We ran HISS on a (100)-oriented surface of Sr2Ag2NiO2Se2 (I4/mmm) (4.0 Å thick layer) and found that its density of electronic states g(E) within roughly 0.2 eV on either side of the Fermi level is 0.187 states/eV per atom, its spin polarisation in the vicinity of the Fermi level is -49.35 % and its largest atomic spin magnetic moment is 1.546 μ_B.
We ran DFT (PBEsol) on a (11-20)-oriented surface of Pb3CdSnS5 (R3m) (8.2 Å thick layer) and found that its valence band maximum below the vacuum level is 4.7 eV.
We ran DFT (PBEsol) on RuNiAl (Cmcm) and found that its atomic volume is 13 Å³ per atom.
We ran DFT (PBEsol) on a (11-20)-oriented film of TaCo2NiSi5 (roughly 8 angstroms thick, using the ordered phase's crystallographic axes, outermost cobalt atoms replaced by iridium) and found that its average distance from each atom to its closest neighbor is 2.321 Å, its out-of-plane distance between the outermost atoms is 6.073 Å and its distance from a substituted site to the nearest host atom in the film is 2.382 Å.